Calculated properties

1. lithium hexafluorotantalate [C2/m]: GGA-PBEsol (remark: doubtful) directionally averaged hole effective mass (harmonic mean) 4.056 m₀